At the HSE06-D3//r²SCAN+rVV10 level, atomic N adsorbed on Ge(111), with one Cl on each top Ge atom (adsorbate surface density 0.80 × 10¹⁸ m⁻²) (remark: not checked against measurements; a bond of the surface opens) shows an adsorbate binding energy E$_{b}$ (more negative = stronger binding) of -2.50 eV and an adsorption energy using one-half the total energy of free N$_{2}$ as the zero of 2.41 eV.